First-principles data

W(110) (bare) against a-Si3N4 terminated by NH2 at 4.3 per nm² and NH at 4.3 per nm², initial uptake of TaCl5 with no inhibitor, at 10 Pa precursor by transition-state theory on optB88-vdW//r2SCAN+rVV10 (no better than guessing on published processes) (remark: r2SCAN+rVV10 missed its lab check on sticking probabilities; first steps on ideal surfaces, not a film's selectivity; one patch of a glass that a learned potential made; the slab has a lower form; this approach missed its lab check on selectivity; uptake on W(110) may be too high) → log10[uptake rate on W(110) / uptake rate on Si3N4] at 250 °C 0.0, log10[uptake rate on W(110) / uptake rate on Si3N4] at 400 °C 0.0, log10[uptake rate on W(110) / uptake rate on Si3N4] at 550 °C 0.1